α-Al₂O₃ [R3̄c, rhombohedral], Y_Al, charge 0, atom: O with 4 Al at 1.87 to 2.05 Å, 3.1 Å from the defect | r2SCAN meta-GGA | Bader charge of O (ground state) -1.68 e | change in the Bader charge of O (from the perfect crystal) -0.01 e
gas-phase insertion Si(CH3)3(N(CH3)2) + SiH2 → CH3N(CH3)Si(CH3)2SiH2CH3 | ωB97M-V//ωB97X-D3(BJ) | reaction enthalpy at 298 K -203.7 kJ/mol | Gibbs energy of reaction at 100 °C and 1 bar -146.4 kJ/mol | Gibbs energy of reaction at 200 °C and 1 bar -130.4 kJ/mol | Gibbs energy of reaction at 300 °C and 1 bar -114.4 kJ/mol | Gibbs energy of reaction at 400 °C and 1 bar -98.4 kJ/mol
complex of one H₂ molecule with a free-standing hexagonal BN monolayer whose pore (one missing six-atom ring) is lined by 6 H atoms, one per rim atom, activated complex for permeation | r2SCAN+rVV10 | harmonic wavenumber of the guest with the sheet held still (highest mode) 4472 cm-1 | harmonic wavenumber of the guest with the sheet held still (2nd highest mode) 644 cm-1 | harmonic wavenumber of the guest with the sheet held still (3rd highest mode) 586 cm-1 | harmonic wavenumber of the guest with the sheet held still (4th highest mode) 398 cm-1 | harmonic wavenumber of the guest with the sheet held still (5th highest mode) 210 cm-1 | imaginary wavenumber along the path with the sheet held still 303 cm-1
bare Ru(0001), reaction [C5H6O2]H* + Ru(dmpd)2 → [C5H6O2]Ru(dmpd)* + Hdmpd (Ru(dmpd)2 = bis(2,4-dimethylpentadienyl)ruthenium) at a full inhibitor layer of acetylacetone (enol) (bound by Hacac → C5H7O2* + ½ H2; 2.5 per nm²), 1.57 nm² cell | r2SCAN+rVV10 | reacting H-C distance at the transition state 1.46 Å | reacting Ru-O distance at the transition state 2.27 Å | reacting O-H distance at the transition state 1.17 Å | reacting Ru-C distance at the transition state (shortest of 5) 2.16 Å | reacting Ru-C distance at the transition state (longest of 5) 3.56 Å
isolated neutral Al–Ru diatomic system, lowest state found, impact parameter b = 0, vs. E_cm | scalar-relativistic Hartree-Fock (remark: not checked against measurements) | distance of closest approach (at 1 eV) 1.974 Å | distance of closest approach (at 3 eV) 1.779 Å | distance of closest approach (at 10 eV) 1.528 Å | distance of closest approach (at 30 eV) 1.273 Å | distance of closest approach (at 100 eV) 0.998 Å | distance of closest approach (at 300 eV) 0.752 Å
C [Fd3̄m, cubic], Clᵢ, chemical potentials referenced to the elemental phases | rev-vdW-DF2 with HSE06 band edges (remark: a lower state may be missing; not checked against measurements) | formation energy with Fermi level in mid gap 21.12 eV | most stable charge with Fermi level in mid gap 0.00 e
Cu at an Ti site in a-Ti₄₂Si₈N₅₀, averaged over the different sites | PBEsol on r2SCAN geometries (remark: not checked against measurements; a learned potential made the glass; other atoms move most in some hops; some hops end in hardly any well; some hops differ from the host atom's; sites were chosen for an easy hop of the host's atom) | activation energy of the vacancy hop relative to Ti's own (barrier difference less binding) -0.81 eV
amorphous WO₃ with 4.1 OH/nm² (model of the native oxide on W), reaction O-H* + HfCl4 → O-HfCl3* + HCl at a full inhibitor layer of acetic acid (bound by AcOH + OH* → C2H3O2* + H2O; 3.4 per nm²), supercell area 1.46 nm², p_gas = 10 Pa | transition-state theory on HSE06-D3(BJ)//r2SCAN+rVV10 (remark: not checked against measurements; from a constrained structure, not a true saddle; one patch of a glass that a learned potential made; with estimated vibrations) | log10 of the net rate per site in s⁻¹, ignoring competing reactions (150 °C) -6.4 | log10 of the net rate per site in s⁻¹, ignoring competing reactions (250 °C) -3.4 | log10 of the net rate per site in s⁻¹, ignoring competing reactions (350 °C) -2.9
ordered Hf₀.₅Zr₀.₅O₂ [Pc, monoclinic], Ta_Hf-Hᵢ pair, polar orthorhombic phase, Hf and Zr in alternate (001) planes, charge 0, C1 symmetry, local vibrational mode: the 3rd highest of 3 | RPBE at r2SCAN's lattice | harmonic wavenumber 1146 cm-1
adsorbed SiH₄ on the Si-terminated (011) facet of PtSi (axes chosen so that b < a < c) | rev-vdW-DF2 (remark: this method missed its lab check on binding energies) | harmonic free energy of adsorption at 10 Pa (200 °C) 0.71 eV | harmonic free energy of adsorption at 10 Pa (300 °C) 0.89 eV | harmonic free energy of adsorption at 10 Pa (400 °C) 1.07 eV
TiO₂ in the rutile structure with Ti partially replaced by La and Sb (1 and 1, respectively, in 8 formula units), lowest in energy of the arrangements tried, relaxed to σ_ij = 0, C2 space group, indexed on the ideal rutile cell with a ≤ b | r2SCAN+rVV10 (remark: not checked against measurements; the rutile cell is partly reconstructed; functionals give different forms of the rutile cell) | lattice constant a 4.717 Å | lattice constant b 4.717 Å | lattice constant c 3.154 Å | volume per formula unit 34.99 Å³ | largest deviation of a cell angle from 90° 3.6 degrees
methylated amorphous SiO2 (a model of SiOCH), with 2.8 Si-CH3 and 1.4 OH per nm², carrying the product of C-H* + RuO4 → C-(RuO4·H)*, reaction RuO2(OH)(μ-O)* + H2 → RuHO2(μ-O)* + H2O, simulation cell cross-section 1.45 nm² | r2SCAN+rVV10 (remark: not checked against measurements; one patch of a glass that a learned potential made; the slab may have a lower form) | activation barrier (from the adsorbed state) 1.38 eV | transition-state energy (relative to the separated reactants) 1.30 eV | reaction energy (from the separated reactants to the separated products) 0.03 eV
fluorinated bixbyite In₂O₃(111) at a coverage of 10.1 F atoms nm⁻², surface F atom (bonded to 2 In; 0.5 Å below the surface's top heavy atom; one of 9 alike) | HSE06 ΔSCF on r2SCAN+rVV10 geometries (remark: its lab check passed, but had no case like this; one of several forms of this termination) | core-level F 1s binding energy (from the vacuum level, calibrated to one measured line) 690.23 eV
Si(100)-(2×1), with one H on each dimer atom versus amorphous SiO2 with 4.1 OH per nm², initial uptake of HfCl4 after the inhibitor trimethoxy(propyl)silane (100 Pa; a full layer wherever it stays), precursor at 10 Pa | transition-state theory on optB88-vdW//r2SCAN+rVV10 (no better than guessing on published processes) (remark: r2SCAN+rVV10 missed its lab check on sticking probabilities; first steps on ideal surfaces, not a film's selectivity; one patch of a glass that a learned potential made; the limits are for a further step that takes 1 s or no time; the slab has a lower form; this approach missed its lab check on selectivity) | lower limit of log10 of the uptake rate on H-terminated Si over that on SiO2 (150 °C) -18.9 | lower limit of log10 of the uptake rate on H-terminated Si over that on SiO2 (250 °C) -8.4 | lower limit of log10 of the uptake rate on H-terminated Si over that on SiO2 (350 °C) -6.9 | upper limit of log10 of the uptake rate on H-terminated Si over that on SiO2 (150 °C) -12.3 | upper limit of log10 of the uptake rate on H-terminated Si over that on SiO2 (250 °C) -3.0 | upper limit of log10 of the uptake rate on H-terminated Si over that on SiO2 (350 °C) -2.4
CdF2(111), reaction Cd* + 2 F* + CH3COOH(g) → Cd vacancy + CdF(CH3COO)(g) + HF(g) at a top Cd atom (originally bonded to 7 F), 1.50 nm² cell | rev-vdW-DF2//r2SCAN+rVV10 (remark: r2SCAN+rVV10 missed its lab check on which materials etch) | overall reaction energy per atom removed 3.51 eV
diamond cubic Si [Fd3̄m, cubic], Coᵢ, charge +1, spin 1, about Td symmetry, nucleus: Si with 4 Si at 2.36 to 2.39 Å and 1 Co at 2.74 Å, 2.74 Å from the atom with the most spin, mean of 6 alike | HSE06 hybrid DFT | net spin on the atom (in its Voronoi cell) -0.008 electrons | net s spin on the atom (in its PAW sphere) 0.001 electrons | net p spin on the atom (in its PAW sphere) -0.005 electrons | net d spin on the atom (in its PAW sphere) 0.002 electrons